The initial uptake of RuO4 after the inhibitor acetic acid (100 Pa; a full layer wherever it stays) on clean Ru(0001) vs. amorphous SiO2 with 4.1 OH/nm² (P_prec = 10 Pa) was studied in transition-state theory on optB88-vdW//r²SCAN+rVV10 (no better than guessing on published processes) (remark: r2SCAN+rVV10 missed its lab check on sticking probabilities; first steps on ideal surfaces, not a film's selectivity; one patch of a glass that a learned potential made; the limits are for a further step that takes 1 s or no time; the slab has a lower form; this approach missed its lab check on selectivity; uptake on Ru(0001) is rough), where its lower limit of log10 of the uptake-rate ratio Ru(0001)/SiO2 at 150 °C equals 6.2 and its upper end of the range of log10(rate on Ru(0001) / rate on SiO2) for uptake at 150 °C equals 13.7.